Simulation summary

Compound; Symmetry; Case; Theory; Remark; Result; expt.
Hf₂CN; #6; under +3.6% shear between [001] and [100]; GGA-PBE; -; calculated band gap Eg 0.00 eV; -
Ga2AlSb3; Imm2; -; GGA-PBE; -; electron band mass 0.03 m₀; -
TiPtSi; #62; under biaxial strain of -4.5% in the (001) plane; r²SCAN; without LO-TO splitting; highest phonon wavenumber at q = 0 (without LO–TO splitting) 473 cm-1; -
BaPbNb₂O₆; #123; -; MACE-MPA-0 (machine-learned potential); without LO-TO splitting; highest phonon wavenumber at q = 0 (without LO–TO splitting) 442 cm-1; -
ScFe₆Sn₆; #191; -; GGA-PBE; -; E_form -0.10 eV atom⁻¹; -
Ga3AlP3As; Cm; +1.5% biaxial strain in the (010) plane; MACE-MPA-0 (machine-learned potential); -; volume 21.9 Å^3/atom; -
GaBP₂; #160; under biaxial strain of -0.8% in the (0001) plane; PET-OMat-S (machine-learned potential); -; lowest zone-center optical phonon frequency (negative if imaginary) 124.7 cm-1; -
trigonal Te; P3121; +2% uniaxial strain along [1-100], other dimensions held; HSE; -; calculated minimum vertical band gap 0.405 eV; unstrained Te (hexagonal, P3121): band gap = 0.34 eV